Relaxed structures from a DFT study of N on As's site at the Ga core of the 90° Shockley partial in GaAs (F-43m)

They can include metastable forms and reference structures, such as a clean host or a free molecule. Learned potentials proposed many of the starting structures, and made any amorphous part.

The defect in the dipole's cell (As287Ga288N, charge -2), relaxed in r2SCAN:
576
Lattice="19.6274 -19.6999 0.0151 21.968 19.6999 -0.0305 0 0 16.0337" pbc="T T T"
Ga 22.73 -15.993 0.012
As 22.626 -13.535 0.01
Ga 17.997 -12.706 0.011
Ga 24.908 -12.673 0.005
As 10.978 -10.251 0.016
As 17.967 -10.242 0.009
As 24.881 -10.23 0.006
Ga 20.29 -9.429 0.011
As 20.328 -6.971 0.013
As 27.206 -6.982 0.01
Ga 29.515 -6.197 0.026
Ga 8.593 -6.116 0.014
Ga 15.698 -6.122 0.002
Ga 22.649 -6.146 0.014
As 8.501 -3.659 0.017
As 15.832 -3.661 0
As 22.774 -3.689 0.018
As 29.563 -3.746 0.023
Ga 3.81 -2.87 0.011
Ga 18.198 -2.857 0.011
Ga 25.104 -2.863 0.022
As 18.529 -0.418 0.014
Ga 1.117 0.418 0.019
Ga 20.855 0.409 0.015
As 35.44 2.817 -0.012
As 21.112 2.861 0.012
N 14.313 3.045 0.021
Ga 16.225 3.622 0.017
Ga 23.455 3.695 0.016
As 16.637 6.085 0.015
As 30.596 6.105 0.011
As 23.571 6.153 0.008
Ga 18.943 6.928 0.006
Ga 25.907 6.964 0.012
Ga 32.935 6.955 -0.009
As 12.133 9.422 -0.004
As 18.993 9.393 0.001
As 25.941 9.429 0.001
Ga 14.439 10.19 0.007
Ga 21.294 10.239 -0.005
Ga 28.268 10.255 0.006
As 14.418 12.616 0.026
As 21.271 12.701 -0.015
As 28.244 12.722 -0.009
Ga 23.574 13.534 -0.015
As 23.473 15.992 -0.027
Ga 31.88 -3.027 0.15
As 3.458 -0.416 0.078
Ga 7.946 0.402 0.069
Ga 30.586 3.616 0.052
Ga 13.913 1.015 0.234
As 32.442 -0.636 0.556
Ga 11.674 0.707 1.275
As 34.709 -0.623 1.737
Ga 13.36 3.736 1.688
As 12.242 -3.562 1.846
Ga 12.176 -6.046 1.942
Ga 14.668 -2.736 1.945
As 11.036 3.008 1.86
Ga 8.705 7.022 1.947
As 16.98 -16.818 2.006
Ga 19.284 -15.983 2.015
As 19.17 -13.527 2.013
As 26.049 -13.5 1.994
Ga 14.468 -12.741 2.012
Ga 21.478 -12.709 2.014
As 14.466 -10.255 2.007
As 21.444 -10.253 2.012
As 28.306 -10.248 1.997
Ga 30.614 -9.492 2.014
Ga 9.813 -9.391 2.025
Ga 16.799 -9.42 2.015
Ga 23.748 -9.42 2.015
As 30.602 -7.067 2.028
As 23.782 -6.969 2.017
As 9.827 -6.895 2.013
As 16.839 -6.948 2.019
Ga 19.182 -6.144 2.019
Ga 26.09 -6.148 2.017
As 5.024 -3.671 2.024
As 19.312 -3.686 2.026
As 26.202 -3.696 2.026
Ga 35.125 -3.033 1.972
Ga 21.657 -2.856 2.023
As 21.988 -0.41 2.013
As 28.849 -0.445 2.031
As 15.171 -0.302 1.978
Ga 17.479 0.409 2.04
Ga 24.366 0.41 1.998
Ga 39.28 0.426 1.967
As 4.248 2.875 2.003
As 17.592 2.864 1.954
As 24.628 2.865 2.006
Ga 27.015 3.647 2.029
Ga 34.148 3.573 1.992
Ga 19.928 3.692 1.976
Ga 6.502 3.759 1.967
As 20.103 6.142 2.006
As 27.084 6.126 2.008
As 34.103 6.079 1.987
As 13.306 6.174 1.956
Ga 29.434 6.933 2.033
Ga 15.577 6.996 2.002
Ga 22.418 6.974 2.007
As 15.582 9.423 2.02
As 22.461 9.435 2
As 29.459 9.426 2.007
Ga 17.869 10.24 2.002
Ga 24.778 10.264 2
As 17.831 12.686 1.993
As 24.757 12.727 1.992
Ga 20.114 13.523 1.988
Ga 27.075 13.566 1.997
As 20.008 15.976 1.971
Ga 22.285 16.816 1.974
As 21.97 19.275 1.981
Ga 32.907 -6.34 2.064
As 32.904 -3.937 2.132
Ga 28.524 -2.897 2.051
Ga 7.344 -2.792 2.063
Ga 4.657 0.425 2.065
As 31.715 2.796 2.088
As 7.042 -0.337 2.202
Ga 31.178 0.393 2.327
As 11.78 -0.331 3.594
Ga 11.195 -2.723 3.895
As 38.1 -0.43 3.916
Ga 35.705 0.394 3.858
As 14.273 2.886 3.869
Ga 9.906 3.828 3.914
As 9.852 6.249 3.945
As 20.445 -16.819 4.018
Ga 22.738 -15.99 4.024
As 15.673 -13.545 4.012
As 22.625 -13.537 4.018
Ga 17.994 -12.714 4.016
Ga 24.917 -12.709 4.014
As 10.978 -10.262 4.022
As 17.97 -10.251 4.015
As 24.875 -10.262 4.017
Ga 13.3 -9.383 4.002
Ga 20.293 -9.434 4.017
Ga 27.17 -9.45 4.008
As 20.333 -6.977 4.017
As 27.174 -7.016 4.022
As 13.32 -6.891 3.98
Ga 29.474 -6.246 4.029
Ga 15.669 -6.075 4.008
Ga 22.65 -6.144 4.021
Ga 8.672 -5.998 4.023
As 36.238 -3.769 4.011
As 22.779 -3.692 4.021
As 15.757 -3.597 4.006
As 8.704 -3.487 4.026
Ga 3.785 -2.877 4.016
Ga 25.104 -2.86 4.035
Ga 18.152 -2.843 4.019
As 3.452 -0.419 4.018
As 25.425 -0.418 4.029
Ga 1.133 0.423 3.995
Ga 14.077 0.421 4.024
Ga 20.847 0.418 4.027
As 35.406 2.845 3.984
As 21.093 2.872 3.983
As 7.619 3.001 3.977
Ga 16.566 3.672 4.005
Ga 23.45 3.69 4
Ga 37.74 3.691 3.975
As 16.675 6.131 4.008
As 23.581 6.155 4.004
Ga 32.932 6.939 4
Ga 12.162 6.966 3.975
Ga 18.97 6.958 4.012
Ga 25.918 6.977 4.005
As 12.145 9.406 3.994
As 19.008 9.411 4.004
As 25.963 9.451 3.999
Ga 14.441 10.195 4.034
Ga 21.304 10.247 4.005
Ga 28.296 10.295 4.004
As 21.27 12.704 3.994
As 28.305 12.783 3.994
Ga 16.684 13.483 4.004
Ga 23.57 13.531 3.993
As 23.458 15.987 3.982
Ga 18.851 16.817 3.969
As 29.52 -3.832 4.054
Ga 31.801 -3.024 4.108
As 18.502 -0.404 4.077
Ga 27.797 0.338 4.123
As 28.151 2.81 4.053
Ga 30.563 3.586 4.111
As 30.594 6.085 4.058
As 14.42 12.619 4.059
Ga 8.083 0.605 4.287
As 31.455 -0.685 4.424
Ga 10.326 0.602 5.305
As 34.851 -0.474 5.938
Ga 39.26 0.416 5.933
As 10.95 2.924 5.905
Ga 13.235 3.716 5.933
As 16.962 -16.824 6.014
Ga 19.274 -15.993 6.023
As 19.163 -13.534 6.024
As 26.057 -13.502 6.027
Ga 14.494 -12.709 6.015
Ga 21.474 -12.716 6.025
As 21.437 -10.259 6.025
As 28.318 -10.252 6.008
As 14.477 -10.236 6.003
Ga 30.627 -9.49 6.017
Ga 9.811 -9.395 6.024
Ga 16.805 -9.41 6.011
Ga 23.742 -9.427 6.02
As 30.612 -7.058 6.03
As 23.769 -6.977 6.028
As 9.824 -6.9 6.024
As 16.841 -6.945 6.002
Ga 26.077 -6.157 6.028
Ga 19.181 -6.148 6.016
Ga 12.168 -6.041 6
As 5.004 -3.698 6.01
As 19.304 -3.695 6.011
As 26.179 -3.715 6.042
As 12.222 -3.549 5.994
Ga 21.644 -2.863 6.016
Ga 35.086 -2.935 6.004
Ga 7.31 -2.808 6.01
Ga 28.466 -2.831 6.025
As 21.956 -0.416 6.019
Ga 24.28 0.421 6.011
As 4.259 2.883 6.01
As 17.679 2.862 6.017
As 24.594 2.873 6.013
Ga 19.997 3.681 6.011
Ga 26.97 3.686 6.025
Ga 34.201 3.663 6.024
Ga 6.53 3.758 6.011
As 20.117 6.142 6.013
As 34.143 6.136 6.003
As 13.265 6.159 5.991
As 27.064 6.153 6.018
Ga 8.719 7.014 5.971
Ga 15.563 6.956 6.016
Ga 22.43 6.969 6.01
Ga 29.413 6.957 6.036
As 15.578 9.396 6.033
As 22.467 9.43 6.006
As 29.452 9.442 6.015
Ga 17.869 10.223 6.009
Ga 24.782 10.254 6.003
As 17.838 12.668 5.999
As 24.751 12.715 5.994
Ga 20.115 13.53 5.995
Ga 27.067 13.546 5.992
As 20.011 15.987 5.98
Ga 22.291 16.828 5.986
As 21.992 19.289 5.971
Ga 32.903 -6.274 6.075
As 32.874 -3.852 6.12
Ga 14.633 -2.764 6.052
As 28.988 -0.467 6.081
As 6.761 -0.397 6.094
Ga 4.482 0.418 6.053
Ga 17.314 0.419 6.077
As 31.881 2.778 6.116
As 14.921 -0.316 6.186
Ga 32.555 0.372 6.269
As 10.213 -0.382 7.624
Ga 10.815 -2.77 7.908
Ga 27.647 0.356 7.901
Ga 35.951 0.386 7.902
Ga 9.89 3.772 7.935
As 20.452 -16.82 8.027
Ga 22.749 -15.993 8.031
As 15.675 -13.53 8.024
As 22.634 -13.536 8.028
Ga 17.994 -12.701 8.028
Ga 24.918 -12.679 8.023
As 10.97 -10.262 8.032
As 17.959 -10.237 8.025
As 24.887 -10.236 8.023
Ga 13.301 -9.416 8.01
Ga 20.283 -9.431 8.027
Ga 27.192 -9.433 8.016
As 20.312 -6.975 8.03
As 27.205 -6.991 8.026
As 13.345 -6.938 7.985
Ga 22.629 -6.15 8.028
Ga 29.514 -6.21 8.038
Ga 8.594 -6.114 8.03
Ga 15.693 -6.129 8.017
As 29.547 -3.762 8.028
As 36.236 -3.793 7.99
As 8.505 -3.656 8.031
As 15.818 -3.672 8.014
As 22.735 -3.697 8.034
Ga 3.817 -2.863 8.028
Ga 18.182 -2.868 8.023
Ga 25.051 -2.861 8.022
As 18.519 -0.426 8.022
As 25.304 -0.418 8.046
As 38.249 -0.437 7.979
Ga 1.128 0.42 8.039
Ga 20.839 0.417 8.013
As 28.104 2.815 8.027
As 35.44 2.822 8.008
As 7.647 2.88 8.004
As 21.123 2.867 8.025
As 14.347 3.01 8.016
Ga 16.63 3.747 8.023
Ga 23.46 3.695 8.024
Ga 37.747 3.709 7.999
As 30.581 6.07 8.03
As 9.849 6.204 7.969
As 16.71 6.181 8.026
As 23.574 6.155 8.022
Ga 32.915 6.939 8.005
Ga 12.146 6.976 7.998
Ga 19.003 6.987 8.019
Ga 25.906 6.971 8.024
As 12.14 9.405 8.005
As 19.024 9.434 8.016
As 25.942 9.435 8.015
Ga 14.436 10.204 8.037
Ga 21.32 10.262 8.009
Ga 28.27 10.256 8.021
As 21.283 12.717 8
As 28.246 12.723 8.006
Ga 16.688 13.468 7.999
Ga 23.585 13.543 8
As 23.482 15.999 7.989
Ga 18.855 16.797 7.991
As 3.469 -0.41 8.098
Ga 7.925 0.4 8.073
Ga 30.525 3.561 8.069
As 14.407 12.64 8.066
Ga 31.847 -3.016 8.173
Ga 13.887 0.628 8.278
As 32.358 -0.624 8.603
Ga 11.653 0.602 9.323
As 34.672 -0.603 9.733
As 12.236 -3.563 9.868
As 10.981 2.922 9.926
As 16.989 -16.816 10.02
Ga 19.292 -15.981 10.028
As 19.171 -13.527 10.027
As 26.06 -13.506 10.015
Ga 14.458 -12.748 10.027
Ga 21.479 -12.711 10.028
As 14.457 -10.26 10.023
As 21.44 -10.257 10.027
As 28.317 -10.265 10.017
Ga 30.633 -9.531 10.037
Ga 9.809 -9.394 10.04
Ga 16.789 -9.421 10.035
Ga 23.744 -9.428 10.028
As 30.614 -7.102 10.031
As 23.768 -6.979 10.028
As 9.824 -6.899 10.03
As 16.823 -6.947 10.046
Ga 26.075 -6.163 10.023
Ga 19.166 -6.149 10.037
Ga 12.172 -6.046 9.958
As 5.032 -3.667 10.04
As 19.283 -3.692 10.049
As 26.157 -3.713 10.022
Ga 35.099 -3.011 9.996
Ga 21.62 -2.859 10.04
Ga 28.467 -2.919 10.024
Ga 14.676 -2.794 10.002
As 28.686 -0.459 9.96
Ga 24.208 0.431 10.033
Ga 39.305 0.431 9.987
As 4.269 2.877 10.026
As 17.7 2.863 10.029
As 24.584 2.874 10.046
Ga 34.133 3.557 10.006
Ga 20.002 3.692 10.036
Ga 26.974 3.672 10.035
Ga 6.531 3.755 9.998
Ga 13.217 3.816 10.044
As 20.121 6.148 10.027
As 27.066 6.143 10.034
As 34.088 6.066 10.002
As 13.278 6.231 10.03
Ga 29.424 6.927 10.042
Ga 8.721 7.004 9.977
Ga 15.582 6.978 10.035
Ga 22.43 6.981 10.026
As 15.585 9.411 10.036
As 22.47 9.441 10.018
As 29.456 9.422 10.024
Ga 17.873 10.238 10.022
Ga 24.784 10.27 10.018
As 17.837 12.684 10.012
As 24.762 12.732 10.009
Ga 20.12 13.521 10.006
Ga 27.081 13.57 10.013
As 20.018 15.973 9.99
Ga 22.294 16.816 9.992
As 21.988 19.275 10.003
Ga 32.893 -6.298 10.11
Ga 7.352 -2.788 10.08
As 15.204 -0.385 10.072
As 21.88 -0.408 10.058
Ga 4.672 0.426 10.087
Ga 17.495 0.408 10.056
As 31.679 2.747 10.116
As 32.853 -3.87 10.197
As 7.058 -0.332 10.227
Ga 30.962 0.364 10.351
As 11.771 -0.359 11.656
Ga 35.715 0.401 11.841
Ga 11.192 -2.743 11.931
As 38.106 -0.429 11.92
As 20.448 -16.821 12.033
Ga 22.741 -15.993 12.039
As 15.672 -13.543 12.026
As 22.624 -13.542 12.034
Ga 17.994 -12.714 12.029
Ga 24.915 -12.718 12.03
As 10.975 -10.265 12.038
As 17.967 -10.253 12.03
As 24.868 -10.273 12.03
Ga 27.164 -9.472 12.019
Ga 13.297 -9.386 12.02
Ga 20.289 -9.437 12.031
As 20.324 -6.981 12.033
As 27.158 -7.042 12.027
As 13.316 -6.893 12
Ga 29.471 -6.332 12.026
Ga 22.641 -6.152 12.031
Ga 8.671 -6.002 12.041
As 29.451 -3.921 12.013
As 36.239 -3.767 12.016
As 22.755 -3.699 12.033
As 8.702 -3.494 12.047
Ga 3.793 -2.877 12.033
Ga 25.073 -2.873 12.027
As 3.467 -0.419 12.04
As 25.321 -0.42 12.027
Ga 1.147 0.423 12.016
Ga 27.637 0.38 11.961
As 35.413 2.849 11.99
As 7.631 3.006 12.034
Ga 16.563 3.663 12.027
Ga 37.748 3.696 11.984
Ga 9.937 3.788 11.99
As 16.674 6.122 12.039
As 9.861 6.218 11.981
As 23.574 6.164 12.035
Ga 32.929 6.936 12.016
Ga 18.968 6.953 12.027
Ga 25.911 6.988 12.032
As 12.145 9.396 12.05
As 19.01 9.406 12.021
As 25.96 9.459 12.023
Ga 14.442 10.185 12.047
Ga 21.306 10.244 12.021
Ga 28.295 10.296 12.02
As 21.275 12.701 12.011
As 28.305 12.783 12.012
Ga 16.689 13.483 12.019
Ga 23.574 13.53 12.01
As 23.466 15.986 11.999
Ga 18.855 16.816 11.981
Ga 15.665 -6.079 12.052
As 15.749 -3.601 12.078
Ga 18.143 -2.845 12.054
As 18.481 -0.404 12.12
Ga 14.07 0.416 12.067
Ga 20.812 0.423 12.089
As 28.125 2.818 12.054
As 14.266 2.884 12.099
As 21.08 2.875 12.073
Ga 30.555 3.589 12.121
Ga 23.433 3.702 12.05
As 30.585 6.085 12.073
Ga 12.163 6.955 12.063
As 14.426 12.612 12.07
Ga 31.668 -3.05 12.201
Ga 8.099 0.612 12.322
As 31.142 -0.645 12.685
Ga 10.337 0.602 13.365
As 28.881 -0.617 13.813
As 34.813 -0.473 13.894
Ga 39.258 0.418 13.941
As 16.961 -16.824 14.025
Ga 19.273 -15.995 14.034
As 19.16 -13.536 14.037
As 26.05 -13.501 14.049
Ga 14.501 -12.705 14.031
Ga 21.47 -12.719 14.039
As 21.433 -10.263 14.038
As 28.311 -10.252 14.024
As 14.481 -10.233 14.02
Ga 30.617 -9.482 14.048
Ga 9.812 -9.394 14.042
Ga 16.81 -9.415 14.033
Ga 23.736 -9.437 14.033
As 16.849 -6.952 14.03
As 23.76 -6.988 14.038
As 9.826 -6.9 14.043
Ga 26.068 -6.192 14.037
Ga 19.188 -6.148 14.038
Ga 12.172 -6.045 14.025
As 5.004 -3.701 14.03
As 19.316 -3.694 14.037
As 26.134 -3.747 14.041
As 12.22 -3.555 14.029
Ga 28.442 -3.021 14.011
Ga 21.656 -2.864 14.044
Ga 35.081 -2.937 14
Ga 7.31 -2.813 14.03
As 4.246 2.878 14.032
As 11.04 2.904 13.994
As 24.598 2.878 14.046
Ga 26.966 3.685 14.035
Ga 34.225 3.674 14.035
Ga 6.51 3.759 14.041
As 20.096 6.138 14.039
As 34.149 6.145 14.018
As 27.067 6.153 14.037
Ga 15.553 6.948 14.05
Ga 8.713 7.013 13.989
Ga 22.414 6.967 14.038
As 15.579 9.382 14.043
As 22.458 9.426 14.028
As 29.451 9.448 14.031
Ga 17.867 10.213 14.025
Ga 24.775 10.253 14.027
As 17.841 12.66 14.012
As 24.748 12.713 14.016
Ga 20.117 13.524 14.011
Ga 27.065 13.543 14.011
As 20.015 15.983 13.99
Ga 22.294 16.825 13.999
As 21.988 19.286 13.981
As 30.607 -7.055 14.054
Ga 32.905 -6.294 14.079
As 32.873 -3.866 14.127
Ga 14.613 -2.717 14.119
As 6.778 -0.4 14.125
As 21.973 -0.418 14.058
Ga 4.494 0.415 14.079
Ga 17.299 0.426 14.107
Ga 24.297 0.428 14.055
As 31.9 2.806 14.126
As 17.561 2.871 14.103
Ga 19.916 3.685 14.082
As 13.284 6.084 14.075
Ga 29.414 6.967 14.051
As 14.902 -0.235 14.256
Ga 13.392 3.608 14.322
Ga 32.553 0.406 14.355
As 10.246 -0.385 15.669
Ga 10.812 -2.778 15.94
Ga 35.919 0.369 15.898
Ga 9.868 3.786 15.935
As 20.437 -16.822 16.043
As 15.677 -13.532 16.04
Ga 13.311 -9.413 16.029
Ga 27.186 -9.425 16.029
As 13.353 -6.937 16.006
As 36.241 -3.793 15.985
As 25.508 -0.421 15.992
As 38.231 -0.436 15.976
Ga 27.912 0.398 16.001
As 28.178 2.849 16.014
As 7.636 2.881 16.023
Ga 37.748 3.704 16.013
As 9.847 6.219 15.983
Ga 12.148 6.998 16.018
Ga 16.691 13.466 16.006
Ga 18.858 16.8 15.994
